Calculated properties

When electrons in AgCuCdSiSe4 [I-4] is calculated with HSE06 + spin-orbit coupling, the Seebeck coefficient α for a doping density of 1e+18/cm³ at 900 K is -391 μV K⁻¹, the Seebeck coefficient α for a doping density of 1e+19/cm³ at 900 K is -204 μV K⁻¹ and the Seebeck coefficient α for a doping density of 1e+20/cm³ at 900 K is -76 μV K⁻¹.
When p-type transport in RbNdTe2 [R-3m] is calculated with DFT-HSE06, the Seebeck coefficient α for a doping density of 1e+18/cm³ at 900 K is 651 μV K⁻¹, the Seebeck coefficient α for a doping density of 1e+19/cm³ at 900 K is 453 μV K⁻¹, the Seebeck coefficient α for a doping density of 1e+20/cm³ at 900 K is 259 μV K⁻¹ and the Seebeck coefficient α for a doping density of 1e+21/cm³ at 900 K is 99 μV K⁻¹.
We ran HSE06 + spin-orbit coupling on electron transport in PbZrS3 [Pnma] and found that its Seebeck coefficient α for a doping density of 1e+18/cm³ at 900 K is -724 μV K⁻¹, its Seebeck coefficient α for a doping density of 1e+19/cm³ at 900 K is -526 μV K⁻¹, its Seebeck coefficient α for a doping density of 1e+20/cm³ at 900 K is -328 μV K⁻¹ and its Seebeck coefficient α for a doping density of 1e+21/cm³ at 900 K is -133 μV K⁻¹.
When holes in TlGaSe2 [I4/mcm] is calculated with r2SCAN + spin-orbit coupling (remark: The undoped crystal's own electrons and holes change the coefficient by 10 μV/K or more up to 10¹⁸ per cm³ at 600 K and up to 10¹⁹ at 900 K, and the second set's often at heavier doping and lower temperature too. Those values hang on the gap, and on giving electrons and holes the same relaxation time. r2SCAN usually makes a gap too narrow. HSE06 gives these bands a gap of 0.73 eV), the Seebeck coefficient α for a doping density of 1e+18/cm³ at 900 K is 13 μV K⁻¹, the Seebeck coefficient α for a doping density of 1e+19/cm³ at 900 K is 355 μV K⁻¹, the Seebeck coefficient α for a doping density of 1e+20/cm³ at 900 K is 222 μV K⁻¹ and the Seebeck coefficient α for a doping density of 1e+21/cm³ at 900 K is 69 μV K⁻¹.
We ran HSE06 + spin-orbit coupling on electrons in LiTa3O8 [P21/c] and found that its Seebeck coefficient α for a doping density of 1e+18/cm³ at 900 K is -784 μV K⁻¹, its Seebeck coefficient α for a doping density of 1e+19/cm³ at 900 K is -586 μV K⁻¹, its Seebeck coefficient α for a doping density of 1e+20/cm³ at 900 K is -388 μV K⁻¹ and its Seebeck coefficient α for a doping density of 1e+21/cm³ at 900 K is -194 μV K⁻¹.
We ran HSE06 + spin-orbit coupling on holes in AgTaF6 [P-31c] (remark: The holes are so heavy that they may hop rather than move in bands, which the calculation assumes) and found that its Seebeck coefficient α for a doping density of 1e+18/cm³ at 900 K is 871 μV K⁻¹, its Seebeck coefficient α for a doping density of 1e+19/cm³ at 900 K is 673 μV K⁻¹, its Seebeck coefficient α for a doping density of 1e+20/cm³ at 900 K is 474 μV K⁻¹ and its Seebeck coefficient α for a doping density of 1e+21/cm³ at 900 K is 274 μV K⁻¹.
We ran HSE06 + spin-orbit coupling on electron transport in Ag2GeTe2S [Cmc2_1] and found that its Seebeck coefficient α for a doping density of 1e+18/cm³ at 900 K is -283 μV K⁻¹, its Seebeck coefficient α for a doping density of 1e+19/cm³ at 900 K is -312 μV K⁻¹, its Seebeck coefficient α for a doping density of 1e+20/cm³ at 900 K is -191 μV K⁻¹ and its Seebeck coefficient α for a doping density of 1e+21/cm³ at 900 K is -92 μV K⁻¹.
When electron transport in Cu6SnWS8 [F-43m] is calculated with HSE06 + spin-orbit coupling, the Seebeck coefficient α for a doping density of 1e+18/cm³ at 900 K is -556 μV K⁻¹, the Seebeck coefficient α for a doping density of 1e+19/cm³ at 900 K is -363 μV K⁻¹, the Seebeck coefficient α for a doping density of 1e+20/cm³ at 900 K is -204 μV K⁻¹ and the Seebeck coefficient α for a doping density of 1e+21/cm³ at 900 K is -108 μV K⁻¹.